PET-OMat-S (machine-learned potential) predicts that HfTa2WO8 (space group P-1) (remark: doubtful: it relaxed to a cell whose proportions differ from the given one's by over 8%) has a volume of 12 Å^3/atom. DFT (LDA) gives HfMoCN (space group P3m1) a volume of 11 Å^3/atom. DFT (PBEsol) gives Ge2BiSbTe5 (space group Cm) a volume of 30 Å^3/atom. PBE+D4 gives Hg4TeSe3 (space group P-43m) a volume of 31 Å^3/atom.